First-principles data

Ru on the Ni site at the (111) twin boundary in MnP-type NiSi, 0.88 solute atoms per nm² by RPBE (remark: not checked against measurements) → segregation energy from the same sort of site in bulk NiSi (negative if bound) (most stable site) -0.24 eV